First-principles data

Calculations on oxygen on a monolayer of Rh on Ru(0001), after 100 L of O2 at 300 K with r2SCAN (VASP) yield an adsorption energy of the last O atoms of -1.77 eV and a mean O adsorption energy of -1.90 eV.

With the mean of r2SCAN and BEEF-vdW, we obtain for the O/Zr(0001) system after a total O2 exposure of 300 L at T = 600 K (remark: a bulk oxide is more stable) an adsorption energy of the last O atoms of -4.82 eV and a mean O adsorption energy of -5.61 eV.

With r2SCAN (VASP), we obtain for oxygen on a monolayer of Rh on Ir(111), after 1000 L of O2 at 250 K an adsorption energy of the last O atoms of -1.69 eV and a mean O adsorption energy of -1.89 eV.

With the mean of r2SCAN and BEEF-vdW, we obtain for chemisorbed O on 1 ML Pd/Pt(111) after dosing 30 L of O2 at 200 K (remark: a saddle wasn't confirmed) an adsorption energy of the last O atoms of -1.26 eV and a mean O adsorption energy of -1.25 eV.

Calculations on chemisorbed O on 1 ML Pd/Au(111) after dosing 300 L of O2 at 600 K with the mean of r2SCAN and BEEF-vdW yield an adsorption energy of the last O atoms of -1.25 eV and a mean O adsorption energy of -1.28 eV.

With r2SCAN (VASP), we obtain for chemisorbed O on 1 ML Pt/Ir(111) after dosing 1000 L of O2 at 400 K an adsorption energy of the last O atoms of -0.73 eV and a mean O adsorption energy of -0.66 eV.

Calculations on the O/V(110) system after a total O2 exposure of 200 L at T = 400 K with BEEF-vdW (VASP) yield an adsorption energy of the last O atoms of -2.25 eV and a mean O adsorption energy of -4.05 eV.

Calculations on the O/Ni(111) system after a total O2 exposure of 100 L at T = 250 K with the mean of r2SCAN and BEEF-vdW (remark: a bulk oxide is more stable) yield an adsorption energy of the last O atoms of -1.17 eV and a mean O adsorption energy of -1.99 eV.

Calculations on oxygen on Ru(0001) at +2% strain, after 300 L of O2 at 600 K with r2SCAN (VASP) yield an adsorption energy of the last O atoms of -2.15 eV and a mean O adsorption energy of -2.56 eV.

With r2SCAN (VASP), we obtain for the O/W(110) system after a total O2 exposure of 16.9 L at T = 300 K an adsorption energy of the last O atoms of -4.25 eV and a mean O adsorption energy of -4.24 eV.

With BEEF-vdW (VASP), we obtain for the O/Mo(110) system after a total O2 exposure of 1.35 L at T = 350 K an adsorption energy of the last O atoms of -3.77 eV and a mean O adsorption energy of -4.02 eV.

Calculations on chemisorbed O on 1 ML Ru/Pt(111) after dosing 30 L of O2 at 200 K with the mean of r2SCAN and BEEF-vdW yield an adsorption energy of the last O atoms of -2.01 eV and a mean O adsorption energy of -2.54 eV.